Simulation summary

Rh1 Si2 Y1 [Cmcm, orthorhombic]; r2SCAN meta-GGA; unscreened plasma energy of free electrons 5.18 eV; least unscreened plasma energy over polarisations 3.03 eV; lowest plasmon 17.16 eV; plasmonic quality −ε1/ε2 at 633 nm 0.07; sunlight absorbed by an opaque piece 42 %; daylight through a 10 nm film 34 %
ordered Zr₂In₀.₅Al₀.₅ [C2/m, monoclinic]; r2SCAN meta-GGA; unscreened plasma energy of free electrons 3.53 eV; least unscreened plasma energy over polarisations 2.54 eV; lowest plasmon 15.41 eV; sunlight absorbed by an opaque piece 42 %; daylight through a 10 nm film 23 %; width of hyperbolic range 0.00 eV
La4SiAsTe2 [P2/m]; r2SCAN+rVV10; unscreened plasma energy of free electrons 3.06 eV; least unscreened plasma energy over polarisations 2.89 eV; lowest plasmon 0.85 eV; width of clear window above plasmon 0.08 eV; sunlight absorbed by an opaque piece 66 %; daylight through a 10 nm film 51 %
Al4 Ir1 La1 Rh2 [R3̄m, rhombohedral]; r2SCAN meta-GGA; unscreened plasma energy of free electrons 4.01 eV; least unscreened plasma energy over polarisations 1.97 eV; lowest plasmon 16.12 eV; sunlight absorbed by an opaque piece 46 %; daylight through a 10 nm film 30 %; width of hyperbolic range 0.00 eV